Formula, Case, Functional, Remark, ΔH of reaction at 298 K [kJ mol⁻¹]
gas-phase reaction WF6 + Si(OH)2(OSiH3)2 → W(OSi(OH)(OSiH3)2)F5 + HF, second reactant: a molecular model of a geminal silanol; surface modeled: silica, r²SCAN-D4//ωB97X-D3(BJ), not checked against measurements, -6.9